Simulation summary

[DFT-LDA] MgHg2S3 [Immm]: D(E) averaged from about 0.2 eV below to about 0.2 eV above EF = 0.282 states/eV per atom
[DFT-LDA] HfMoS4 [R3m]: D(E) averaged from about 0.2 eV below to about 0.2 eV above EF = 0.227 states/eV per atom
[GGA-PBEsol] LaIr2B2N [I4/mmm], -0.8% axial strain in the [001] direction: D(E) averaged from about 0.2 eV below to about 0.2 eV above EF = 0.180 states/eV per atom, E_strain = 0.626 meV atom⁻¹, uniaxial normal stress (compression negative) = -1.938 GPa
[r²SCAN] V2NiCu [P4/mmm]: D(E) averaged from about 0.2 eV below to about 0.2 eV above EF = 0.903 states/eV per atom, mean Fermi velocity ⟨vF⟩ = 3.471 10⁵ m/s, ħω_p (directional average) = 5.555 eV, unscreened plasma energy in the basal plane = 6.045 eV, c-axis Drude plasma frequency = 4.416 eV, mean ρ0 × λ over crystal directions = 7.260 10⁻¹⁶ Ω m²
[optB88-vdW] CaAu2 [Imma], on the lattice of CaZn2: D(E) averaged from about 0.2 eV below to about 0.2 eV above EF = 0.347 states/eV per atom
[AM05] NbW [Cmmm]: D(E) averaged from about 0.2 eV below to about 0.2 eV above EF = 0.666 states/eV per atom, mean Fermi velocity ⟨vF⟩ = 7.116 10⁵ m/s
[r²SCAN] SrPtAl2 [R-3m]: D(E) averaged from about 0.2 eV below to about 0.2 eV above EF = 0.688 states/eV per atom, mean Fermi velocity ⟨vF⟩ = 4.121 10⁵ m/s, ħω_p (directional average) = 4.617 eV, unscreened plasma energy in the basal plane = 5.404 eV, c-axis Drude plasma frequency = 2.351 eV, mean ρ0 × λ over crystal directions = 14.22 10⁻¹⁶ Ω m²
[HSE] PdPt2Sb2 [R-3m], +2% uniaxial strain along [1-100], other dimensions held: D(E) averaged from about 0.2 eV below to about 0.2 eV above EF = 0.324 states/eV per atom, E_strain = 4.004 meV atom⁻¹, uniaxial normal stress (compression negative) = 3.287 GPa
[WC] ZrNiCuSi2 [I-4m2]: D(E) averaged from about 0.2 eV below to about 0.2 eV above EF = 0.279 states/eV per atom
[AM05] TaNb2TiN4 [P3m1], in the TaNb2VN4 lattice: D(E) averaged from about 0.2 eV below to about 0.2 eV above EF = 0.344 states/eV per atom
[r2SCAN+SOC] AgAl3 [P21/m]: D(E) averaged from about 0.2 eV below to about 0.2 eV above EF = 0.330 states/eV per atom
[r²SCAN] Co2HfGe2 [I4/mmm]: D(E) averaged from about 0.2 eV below to about 0.2 eV above EF = 0.517 states/eV per atom
[r2SCAN+SOC] SrMgHfPt2 [I-4m2]: D(E) averaged from about 0.2 eV below to about 0.2 eV above EF = 0.560 states/eV per atom
[DFT-LDA] Ni2CuAl3 [P-3m1]: D(E) averaged from about 0.2 eV below to about 0.2 eV above EF = 0.248 states/eV per atom
[HISS] MgHfZn [P4/nmm]: D(E) averaged from about 0.2 eV below to about 0.2 eV above EF = 0.422 states/eV per atom, Voigt–Reuss–Hill shear modulus = 51.91 GPa, modulus of elasticity (Hill average) = 124.7 GPa, second-order elastic constant C11 = 131.7 GPa, second-order elastic constant C12 = 29.05 GPa, second-order elastic constant C13 = 53.56 GPa
[rVV10] SnPt2Se6 [P-3m1], +1.5% biaxial strain parallel to (0001), zero out-of-plane strain: D(E) averaged from about 0.2 eV below to about 0.2 eV above EF = 0.192 states/eV per atom, E_strain = 5.746 meV atom⁻¹, mean in-plane stress (negative in compression) = 2.522 GPa